Calculated properties

Crystal	Symmetry	Functional	Result
Ba3PtAu2	Cmmm	r2SCAN meta-GGA	minimum barium–platinum bond distance d_min 3.31 Å; minimum barium–gold bond distance d_min 3.38 Å
Mg8Ga3Ge2	Cmmm	r2SCAN meta-GGA	mean atomic volume 20.9 A^3/atom
LaPdGe2	Cmcm	r2SCAN meta-GGA	minimum palladium–germanium bond distance d_min 2.47 Å; minimum lanthanum–germanium bond distance d_min 3.30 Å
TaAu8	I4/mmm	r2SCAN meta-GGA	avg. Bader vol. (Ta) 14.2 Å^3; avg. Bader vol. (Au) 18.2 Å^3
Cs2NaCdF6	Fm-3m	r2SCAN meta-GGA	computed Eg 0.00 eV
Ba2CaSbO6	R-3	r2SCAN meta-GGA	formation energy -2.54 eV per atom
CrSn2F6	P-1	r2SCAN+U+rVV10	EFG Vzz (Cr) -3.19 ×10²¹ V/m²; ηQ(Cr) 0.31; absolute value of the nuclear quadrupole coupling constant of chromium 11.6 MHz; highest NQR transition frequency for Cr 5.87 MHz; EFG Vzz (Sn) -16.6 ×10²¹ V/m²; ηQ(Sn) 0.09
TiSi2O6	C2/c	r2SCAN shifted to the HSE06 gap	photon energy at which the direct absorption coefficient reaches 1 μm⁻¹ 5.29 eV; computed absorption onset energy minus bandgap 0.08 eV; photon energy at which the direct absorption coefficient reaches 10 μm⁻¹ 5.40 eV; direct-transition absorption coefficient α(589 nm) 0.00 per μm; maximum theoretical PV efficiency for a 0.5-micrometer-thick absorber (direct absorption only) 0.0 %
Bi5Al3Cl12	R-3c	HSE06 hybrid DFT	computed Eg 2.42 eV
C14H8AgN5	C2/c	r2SCAN+rVV10 shifted to the HSE06 gap	long-wavelength refractive index 1.89; electronic contribution to the dielectric constant 3.56; refractive index n (λ = 589 nm) 1.96; optical anisotropy Δn in the long-wavelength limit 0.425; Δn at 589 nm 0.473; Abbe number 12
PbB4O7	Pmn21	r2SCAN meta-GGA	O 2p orbital occupancy per atom 4.9; normalized first moment of the occupied O 2p projected density of states about the VBM -4.06 eV
Sn6GeF16	C2/c	r2SCAN+rVV10	density-of-states mass md* for holes 6.2 m₀; valence band effective density of states Nv at 300 K 3.8e+20 per cm³; VB1–VB2 splitting 0.00 eV
Sc2Cr4Ni3C3	C2/c	r2SCAN meta-GGA	density of electronic states at εF 0.63 per eV per atom
KLi2UBr6	C2/c	r2SCAN+U	computed Eg 2.63 eV
Li2SrMnBr6	R3	r2SCAN+U+rVV10	mean atomic volume 26.9 A^3/atom
CoRh6Zn	C2/m	r2SCAN meta-GGA	unscreened plasma frequency 2.94 eV; vF,rms 2.32 ×10⁵ m/s; ρλ 14.6 ×10⁻¹⁶ Ω m²; lowest free-carrier plasma energy 2.52 eV; largest principal plasma frequency 3.19 eV; best-axis ρλ 12.5 ×10⁻¹⁶ Ω m²